DFT results

Formula & Symmetry & System & Functional & Remark & Result \\
\hline
C₃H₃BrN₂O₃ & No. 11 & - & r²SCAN+rVV10 & - & mean electron mass 4.09 m_e \\
MnPb3S2Te2 & R-3m & - & HSE06 & - & net moment 0.62 μB/atom \\
B₄NP₂As & No. 156 & - & GGA-PBEsol & - & volume 10.7 Å³/atom \\
dimorphite (tetraarsenic trisulfide) & - & - & PBE0 & - & computed smallest direct gap 3.662 eV \\
La₄Pd₃Rh & No. 2 & +1% biaxial strain in the (001) plane & r²SCAN & - & volume 25.3 Å³/atom \\
Al₈P₅As₃ & No. 38 & on the lattice of Al8P5Sb3 & r²SCAN & doubtful & mean electron mass 0.34 m_e \\
W2Nb2CN & P3m1 & - & OFR2 & - & volume 13.0 Å³/atom \\
hafnium titanate (HfTiO₄) & No. 6 & on the lattice of HfZrO4 & LDA & doubtful & mean electron mass 1.84 m_e \\
Ca₄CuO₅ & No. 87 & - & r²SCAN & - & energy of formation -2.66 eV/atom \\
MnFe₂PdPt₂ & No. 99 & on the lattice of MnFe2PdNi2 & r²SCAN & - & bulk modulus 344 GPa \\
NpCu₄Al₈ & No. 139 & +4.5% biaxial strain in the (001) plane & LDA & - & net moment 0.32 μB/atom \\
post-aragonite calcium carbonate & - & - & r²SCAN+rVV10 & doubtful & mean electron mass 1.95 m_e \\